GGA-PBEsol gives tetragonal Gd-Zn-In compound Gd₂Zn₂In [P4/mbm] a mean density of states in a window of roughly ±0.2 eV centred on EF of 0.796 states/eV per atom, a spin polarization near the Fermi level of -46.19 %, a G_VRH of 35.43 GPa, a modulus of elasticity (Hill average) of 90.19 GPa, a C11 of 114.1 GPa and a C12 of 24.46 GPa.
r²SCAN gives cubic lanthanum cadmium sulfide (La₂CdS₄) [Fd3̄m] a formation energy of -1.93 eV per atom.
GGA-PBEsol gives trigonal BaRhO₆Br [P312] a hole conductivity effective mass (directional harmonic mean) of 1.450 m₀, a G_VRH of 41.49 GPa, a modulus of elasticity (Hill average) of 108.8 GPa, a C11 of 192.0 GPa and a C12 of 91.50 GPa.
MVS predicts that BaMg2Ag3 [P4/mmm] (remark: doubtful) has a mean density of states in a window of roughly ±0.2 eV centred on EF of 0.417 states/eV per atom.